Computed values

| formula | space group | case | functional | remark | result | lab value |
|---|---|---|---|---|---|---|
| ZrTa intermetallic | #65 | (010) surface plane, 7.2 Å film | r²SCAN+D3(BJ)-ATM+SOC | doubtful | density of states at the Fermi level 1.658 states/eV per atom | - |
| Fe6AlAsN2 | #121 | (100) surface plane, 5.2 Å film | DFT (PBE) | - | mean distance to the nearest neighbour 1.925 Å; distance between the film's outermost nuclei 4.142 Å; shortest distance between two atoms 1.770 Å | - |
| magnesium silicide (MgSi2) | #166 | neutral interstitial Mg, 48-atom cell, Mg-rich | DFT (PBEsol) | doubtful | formation energy 1.55 eV | - |
| sodium borohydride (NaBH4) | #137 | (001) surface plane, 5.8 Å film | hybrid DFT (HSE06) | - | ionization energy 7.71 eV | - |
| ordered Ta0.5Nb0.5SSe | #12 | - | PBE+D3(BJ) | - | density of states within about 0.2 eV of the Fermi level 0.505 states/eV per atom | - |
| CSi3 | #156 | (11-20) surface plane, 5.1 Å film | DFT (PBEsol) | - | density of states within about 0.2 eV of the Fermi level 0.472 states/eV per atom | - |
| Nb6InSn | Pm-3 | - | DFT (PBEsol) | - | lattice constant a 5.252 Å | - |
| Mg6ZnO7 | C2/m | Sb substituting for Mg (site 3 of 3), 1 in 18 | hybrid DFT (HSE06) | - | computed widest gap near the Fermi level 1.948 eV; computed gap between filled and empty levels 1.182 eV; net spin moment of the cell 1 μB; largest spin moment on one atom 0.233 μB | - |
| FePt3 intermetallic | #47 | - | DFT (LDA) | - | density of states within about 0.4 eV of the Fermi level 1.113 states/eV per atom; spin polarisation near the Fermi level -7.39 %; largest spin moment on one atom 2.999 μB | FePt3 (Cu3Au type, Pm-3m): ordered moment 3.3 μB (for Fe, atomically ordered, neutron diffraction) |
| Pb2TeS | P4/mmm | - | DFT (PBEsol) | - | volume 29.7 Å³ per atom | - |
| bismuth indium selenide (BiInSe3) | #12 | - | DFT (LDA) | - | volume 25.8 Å³ per atom | - |
| BiNbTe4 | Imma | (110) surface, 5.7 Å film | DFT (PBEsol) | - | ionization energy 4.63 eV | - |
| omega-titanium | - | (0001) surface plane, 9.3 Å film | MEAM (force field) | - | surface energy 1.86 J/m² | Ti (P63/mmc): mean surface energy 1.7 J/m² |
| ordered CdSe0.5S0.25Te0.25 | #25 | - | WC | doubtful: it includes the strain energy of another functional's geometry | formation energy -0.50 eV per atom | - |
| Mo2SeTe3 | P3m1 | neutral Te vacancy (site 3 of 3), 24-atom cell | hybrid DFT (HSE06) | - | computed widest gap near the Fermi level 0.320 eV; computed gap between filled and empty levels 0.320 eV; net spin moment of the cell 0.000 μB; largest spin moment on one atom 0.039 μB | - |
| cesium manganese sulfide (Cs2Mn3S4) | #72 | - | DFT (PBEsol) | not the ground state | largest spin moment on one atom 4.261 μB | - |